transition state of the gas-phase protolysis Mo((CH3)3CN)2Cl2 + CH3OH → Mo((CH3)3CN)2(CH3O)Cl + HCl, singlet PES / ωB97X-D3(BJ) / length of the Mo-Cl bond being cleaved: 2.96 Å / Mayer bond index of the breaking Mo···Cl bond: 0.36 / length of the H-O bond being cleaved: 1.32 Å / Mayer bond index of the breaking H···O bond: 0.27 / length of the developing molybdenum–oxygen bond: 2.00 Å / Mayer bond order between the bond-forming Mo and O atoms: 0.65
the reactant complex of the gas-phase insertion AlH(CH3)2 + GeH2 → AlH(GeH2CH3)(CH3), singlet / PW6B95-D3(BJ)//ωB97X-D3(BJ) (remark: not checked against measurements) / enthalpy minus the summed enthalpies of the isolated reactants, all at 298 K: -174.1 kJ mol⁻¹
bare Mo(110), C atom (bonded to H, 2 C and Ru; one of 4 alike) of intact adsorbed (2,4-dimethylpentadienyl)(ethylcyclopentadienyl)ruthenium, coverage 0.89 per nm² / r²SCAN on r²SCAN+rVV10 geometries (remark: partly dissociated, with a bond stretched by over 18%) / ground-state QTAIM charge of C: -0.08 e / spread of the C 1s initial-state shifts across like atoms (highest minus lowest): 0.33 eV
monoclinic Ga$_{2}$O$_{3}$, interstitial hydrogen atom next to substitutional nitrogen on the oxygen site, O site surrounded by 3 Ga atoms averaging 1.87 Å away, m$_{tot}$(q = +1) = 1 μB, m$_{tot}$(q = 0) = 0 μB, q = 0 not in its ground-state configuration / DD-r²SCAN (remark: one charge is never the lowest (negative U); such values missed their lab check) / vertical PL energy, conduction band electron captured by the defect at q = +1: 0.89 eV / vertical absorption energy for exciting an electron from the defect at charge 0 to the conduction band: 3.21 eV
ordered GeSe$_{0.75}$S$_{0.25}$ [P$\bar{1}$, #2], substitutional manganese on the germanium site, ordered alloy, Wyckoff 2i, site coordination 1 S + 2 Se, d$_{avg}$ = 2.53 Å / r²SCAN+rVV10 / unpaired electron number in the q = 0 state: 5 / Mn local moment for q = 0 (PAW sphere): 4.38 Bohr magnetons
Al(MeCp)Cl2 adsorbed on Al-terminated D023-ZrAl3(110) / rev-vdW-DF2 / ΔE$_{ZPE}$,ads: -0.02 eV / q$_{Bader}$(ads): -1.33 e / work function change upon adsorption at one adsorbate per 1.47 nm²: -0.17 eV / maximum harmonic vibrational wavenumber of the adsorbate: 3126 cm^-1
Mo3Al [Pm-3n], interstitial C, most stable site, C next to 4 Mo and 2 Al, C taken from CH4 with release of H2 / RPBE on rescaled r²SCAN geometries (remark: not checked against measurements) / solution energy without ZPE correction: 3.82 eV / impurity solution energy after r2SCAN zero-point correction: 3.28 eV
(100) ScF$_{3}$ at the fivefold site, reaction Sc(CF3COO)2* + F* + CF3COOH(g) → Sc(CF3COO)3* + HF(g) at a top Sc atom (originally bonded to 5 F), 1.62 nm^2 surface supercell / r²SCAN+rVV10 (remark: not checked against measurements; a state may be metastable; includes a rearrangement of the surface) / energy of reaction for ligand uptake: -0.15 eV
amorphous As2Se3, reaction Se-Se + H2O → Se-OH + H-Se of one molecule with one Se-Se bond, at one 2.36 Å bond picked for a low transition state, with the attacked Se bonded to 1 Se and 1 As, and the leaving Se to 1 Se and 1 As at an angle of 99° to the bond, at the transition state / r²SCAN+rVV10 (remark: a learned potential made the glass; a higher saddle may lie on the way) / atoms-in-molecules (AIM) charge on the Se undergoing attack: 0.20 e / net Bader charge on the departing Se: -0.35 e / Bader charge on the O atom of the molecule: -1.08 e / net atomic charge of the transferred H from Bader analysis: 0.30 e
Ta diffusion along the coincidence interface of Ru(0001) with Ti-terminated TiN(111), commensurate 16:13 interface supercell, rotated 13.9°, TiN strained 0.3%/0.3% / PBEsol (remark: the same calculation in r2SCAN missed its lab check; an idealized interface) / Q along [2$\bar{1}$$\bar{1}$0] (formation + migration): 4.55 eV / Q along [01$\bar{1}$0] (formation + migration): 4.55 eV / activation energy difference relative to bulk diffusion, along the easiest direction: -0.81 eV / difference between grain-boundary and bulk activation energies plus segregation energy (lowest-barrier direction): -1.00 eV
RuTi [Pm$\bar{3}$m, #221], magnesium diffusion via vacancies, substitutional on the Ru site, paired with V_Ru / RPBE on r²SCAN geometries (remark: the same calculation in r2SCAN missed its lab check; an upper bound) / Q at fixed vacancy concentration: 3.86 eV
(101)-oriented alpha-cristobalite SiO$_{2}$ with 4.9 Q3 Si-OH surface sites per nm², band of the symmetric C-H stretch of CH3 bonded to Si (2 modes per cell) at the reacting site after the step O-H* + SiMe3(OEt) → O-SiMe2(OEt)* + CH4, supercell cross-section 1.6 nm² / PBEsol (remark: not checked against measurements; the product may have lower forms; rough, from few k-points) / infrared intensity per cell, sum of the two in-plane polarizations: 5.7 km/mol
theta-Al2O3 [C2/m], interstitial Be, in the lowest form on its migration path / PBEsol (remark: a rival form or path lies close; not checked against measurements) / relaxation volume (charge state +2, electron reservoir at the VBM): 5.8 Å³ / defect relaxation volume in charge state +2 at E$_{F}$ = E$_{CBM}$: 20.2 Å³
wurtzite ZnO [P63mc], Ag on Zn's site next to Mg on Zn's site, charge +1, spin 1, about C1 symmetry / DD-PBE0 on HSE06 geometries / sum of Ag atomic spin populations: 0.60 electrons / sum of Mg atomic spin populations: 0.00 electrons / sum of O atomic spin populations: 1.35 electrons / sum of Zn atomic spin populations: 0.05 electrons
Zn_Al near the a-Al$_{2}$O$_{3}$/a-In$_{3}$GaZn$_{2}$O$_{8}$ interface, distance to interface 1 = 0.3 Å, in a-Al$_{2}$O$_{3}$, O coordination number 4 / HISS (remark: one site in one model; involves a charge at which the stack's own anions bond to each other; the same calculation in HSE06 missed its lab check) / Hubbard U of the defect level, U_eff, with q = 0 as the middle charge state: 0.58 eV
diamond cubic Si [Fd$\bar{3}$m, #227], selenium substitutional next to an indium substitutional, M$_{tot}$ = 0 μ_B at q = +1, M$_{tot}$ = 1 μ_B at q = 0 / HSE06 (remark: such barriers missed their lab check, and real ones can be far lower) / electron capture barrier from Marcus theory (initial charge state +1): 0.11 eV
uncovered (100) face of copper, C atom (in C2H5Zn; bonded to 2 H, C and Zn) of the adsorbed product of the step ZnEt2 → ZnEt* + Et*, coverage 0.99 × 10¹⁴ cm⁻² / r²SCAN+rVV10 (remark: the product may have lower forms) / C-H bond distance: 1.09 Å / interatomic distance between bonded C atoms: 1.53 Å / C-Zn bond distance: 1.97 Å / Δz above the uppermost heavy atom of the adsorbate-free surface: 3.7 Å
(2×1)-reconstructed Ge(100) surface with one OH/H pair on every dimer and all OH on the same side of the row, etch step (*Ge)2(*GeH)Ge(OH) + H2O(g) + H2O(g) → (*Ge)(*GeH)Ge(OH)2 + *GeH + H2O(g) (H2O breaking the Ge-Ge back bond, with a second H2O as the proton's relay), Ge site (starting bonds O 1.80, Ge 2.44, Ge 2.45, Ge 2.52 Å) whose 2.45 Å bond is broken, cell area 1.28 nm² / HSE06-D3(BJ)//r²SCAN+rVV10 with a ωB97M-V cluster correction (remark: r2SCAN+rVV10 missed its lab check on barriers) / activation barrier relative to the adsorbed reactants: 2.23 eV / TS energy relative to isolated reactants: 0.92 eV / ΔE‡_rev (adsorbed products → TS): 1.12 eV
sinoite (Si$_{2}$N$_{2}$O), substitutional germanium on the silicon site, charge -2, atom: N with 2 Si at 1.68 Å and 1 Ge at 2.04 Å, 1.8 Å from the defect / PBEsol ΔSCF on r²SCAN geometries (remark: such values missed their lab check; metastable, as the same atoms form a lower defect) / N 1s binding energy shift with respect to the pristine bulk: -2.49 eV
thermal atomic layer deposition of ruthenium from Ru(acac)2(CO)$_{2}$ and SiH$_{4}$ on the Ru(10$\bar{1}$1) surface, doses: 10 Pa for 2 s then 100 Pa for 10 s, with 5 s purges, acac: acetylacetonate / a mean-field microkinetic model on RPBE//rev-vdW-DF2 (worse than guessing on published processes) (remark: this model missed its lab check; the precursor already loosens a ligand as it lands; the model has no sink for the precursor's carbon, so any that stays limits growth; no growth of Ru, with solid Si favoured; that may be false, as this functional puts deposition too far uphill) / net Ru deposition per ALD cycle at 100 °C: 0.00 atoms/nm² / net Ru deposition per ALD cycle at 200 °C: 0.00 atoms/nm² / net Ru deposition per ALD cycle at 300 °C: 0.00 atoms/nm² / net Ru deposition per ALD cycle at 400 °C: 0.00 atoms/nm²
elementary step N$_{2}$H$_{4}$* → 2 NH$_{2}$* over Rh(211) in the presence of 1.7 coadsorbed acac ligands per nm², 1.78 nm² cell, acac: acetylacetonate / harmonic transition-state theory on RPBE//rev-vdW-DF2 (remark: any barrier to entering the layer is left out) / log10 of the reactive uptake coefficient at 300 °C, excluding site blocking by the layer: 0.0
gaseous MoCp(CO)2, name: dicarbonyl(cyclopentadienyl)molybdenum / binary-encounter-Bethe (BEB) theory on G0W0 levels//ωB97X-D3(BJ) (remark: not checked against measurements) / total electron-impact ionization cross section at 50 eV: 23.5 Å² / total electron-impact ionization cross section at 70 eV: 24.8 Å² / total electron-impact ionization cross section at 100 eV: 24.2 Å² / total electron-impact ionization cross section at 200 eV: 19.4 Å² / total electron-impact ionization cross section at 500 eV: 11.5 Å² / total electron-impact ionization cross section at 1000 eV: 7.03 Å²
Al7BN8 [Cm], interstitial Ta, an ordered alloy / HSE06 (remark: a lower state may be missing; spin-orbit coupling matters here, and is left out; less sure for a partly filled d or f shell; the host's gap may be too narrow; this method missed its lab check) / (0/1−) CTL above the VBM: 3.02 eV / (0/1−) CTL below the CBM: 2.03 eV
additional nickel atom in the amorphous MgAl$_{2}$O$_{4}$ matrix, charge state 0, averaged over cells / r²SCAN+rVV10 on r²SCAN geometries (remark: not checked against measurements; a learned potential made the glass) / migration barrier over 10 Å from the lowest-energy site: 2.34 eV